Computed values

[r2SCAN+rVV10] bare tungsten(110), trichloro(cyclopentadienyl)hafnium adsorbed on a full inhibitor layer of butanethiol (bound by BuSH → C4H9S* + ½ H2; 6.1 per nm²), 1.48 nm² supercell: shortest distance from the molecule's Cl to an inhibitor's H = 2.99 Å, precursor Hf height relative to the top of the undisturbed layer (highest heavy atom) = 3.9 Å, net QTAIM (Bader) charge of the adsorbed species = -0.10 e
[r2SCAN+rVV10] bare molybdenum(110), MoCl5 adsorbed on a full inhibitor layer of phenylphosphonic acid (bound by PhPO3H2 → PC6H6O3* + ½ H2; 2.0 per nm²), 1.54 nm² supercell (remark: the adsorbed precursor is ionized, so this holds only at about one per cell): shortest distance from the molecule's Cl to an inhibitor's H = 2.10 Å, precursor Mo height relative to the top of the undisturbed layer (highest heavy atom) = 1.3 Å, net QTAIM (Bader) charge of the adsorbed species = -0.90 e
[r2SCAN+rVV10] clean TiN (100) facet, MoCl5 adsorbed on a full inhibitor layer of phenylphosphonic acid (bound by PhPO3H2 → PC6H6O3* + ½ H2; 4.5 per nm²), 1.78 nm² supercell (remark: the adsorbed precursor is ionized, so this holds only at about one per cell): shortest distance from the molecule's Cl to an inhibitor's H = 2.61 Å, precursor Mo height relative to the top of the undisturbed layer (highest heavy atom) = 2.7 Å, net QTAIM (Bader) charge of the adsorbed species = -0.81 e
[r2SCAN+rVV10] a-SiO2 (4.1 OH/nm²), MoCl5 adsorbed on a full inhibitor layer of octylphosphonic acid (bound by OctPO3H2 + OH* → PC8H18O3* + H2O; 4.1 per nm²), 1.45 nm² supercell (remark: one patch of a glass that a learned potential made; the slab has a lower form): shortest distance from the molecule's Cl to an inhibitor's H = 2.91 Å, precursor Mo height relative to the top of the undisturbed layer (highest heavy atom) = 0.4 Å, net QTAIM (Bader) charge of the adsorbed species = -0.01 e
[r2SCAN+rVV10] hydroxylated (-111) surface of monoclinic HfO2 with terminal and bridging OH coverages of 2.3 and 2.3 nm⁻², respectively, MoCl5 adsorbed on a full inhibitor layer of aniline (bound by aniline + OH* → C6H6N* + H2O; 4.6 per nm²), 1.31 nm² supercell: shortest distance from the molecule's Cl to an inhibitor's H = 2.71 Å, precursor Mo height relative to the top of the undisturbed layer (highest heavy atom) = 3.3 Å, net QTAIM (Bader) charge of the adsorbed species = -0.37 e